We ran DFT-r2SCAN on F on C's site next to Si on C's site in 4H-SiC (P63mc) (in its lowest form at each charge) (remark: not checked against measurements) and found that its lowest principal value of the elastic dipole (positive if it expands the crystal) (charge +1, Fermi level at the valence band top) is 10.8 eV, its middle principal value of the elastic dipole (positive if it expands the crystal) (charge +1, Fermi level at the valence band top) is 27.2 eV and its highest principal value of the elastic dipole (positive if it expands the crystal) (charge +1, Fermi level at the valence band top) is 42.0 eV.